{"formula": "Zr2Ti4GeAs2", "sg": "#38", "case": "+1% equibiaxial strain in (001)", "xc": "r²SCAN", "energy relative to the unstrained cell [meV/atom]": 2.310, "mean in-plane stress, positive in tension [GPa]": 2.177}
{"formula": "brookite titanium(IV) oxide", "sg": "#61", "case": "(001) in-plane biaxial strain of +1.5%, no out-of-plane cell relaxation", "xc": "Buckingham (force field)", "energy relative to the unstrained cell [meV/atom]": 6.187, "mean in-plane stress, positive in tension [GPa]": 6.072}
{"formula": "InGeP", "sg": "#186", "case": "-1.5% equibiaxial strain in (11-20)", "xc": "GGA-PBEsol", "remark": "doubtful", "energy relative to the unstrained cell [meV/atom]": 1.399}
{"formula": "ruthenium titanium tantalum oxide RuTiTaO6", "sg": "#102", "case": "-0.5% equibiaxial strain in (001)", "xc": "PET-OMat-S (machine-learned potential)", "energy relative to the unstrained cell [meV/atom]": 0.568, "mean in-plane stress, positive in tension [GPa]": -1.615}
{"formula": "zircon-type lutetium vanadate", "case": "-3% equibiaxial strain in (001)", "xc": "PET-MAD-S 1.6 (machine-learned potential)", "energy relative to the unstrained cell [meV/atom]": 20.51, "mean in-plane stress, positive in tension [GPa]": -9.043}
{"formula": "sodium scandium titanium oxide Na2ScTiO4", "sg": "#10", "case": "+0.8% equibiaxial strain in (001)", "xc": "MACE-MPA-0 (machine-learned potential)", "energy relative to the unstrained cell [meV/atom]": 1.111, "mean in-plane stress, positive in tension [GPa]": 1.905}
{"formula": "cubic potassium hexabromotellurate(IV)", "case": "-3% [001] uniaxial strain", "xc": "MACE-MPA-0+D3(BJ) (machine-learned potential)", "energy relative to the unstrained cell [meV/atom]": 1.178, "uniaxial stress, positive in tension [GPa]": -0.357}
{"formula": "intermetallic Ta6FeAlGa", "sg": "#174", "case": "[0001] axis strained by +1%, remaining dimensions unchanged", "xc": "PET-MAD-S 1.6 (machine-learned potential)", "energy relative to the unstrained cell [meV/atom]": 0.964, "uniaxial stress, positive in tension [GPa]": 1.981}